First-principles data

Task: estimate the ωB97M-V with measured sublimation enthalpies and rev-vdW-DF2's formation energy of the solid result for the reaction 5 MoH2Cp2(g) + 3 SiCl4(g) + 11 H2(g) → Mo5Si3(s) + 5 CpH(g) + 15/2 C2H4(g) + 5 C2H2(g) + 12 HCl(g) (remark: this method missed its lab check).
Answer: ΔH(298 K) of reaction 13.51 eV